Simulation summary

- tetragonal strontium telluride (SrTe3) (No. 113): r2SCAN meta-GGA E_f -0.9 eV/atom
- MgCdHg3O5 (Cm): MACE-MPA-0 (machine-learned potential) E_f -0.9 eV/atom
- hexagonal iridium aluminum silicide (IrAl6Si2) (No. 189): DFT (PBEsol) E_f -0.3 eV/atom
- orthorhombic niobium gallium nitride (Nb3GaN) (No. 63): DFT (PBEsol) E_f -0.8 eV/atom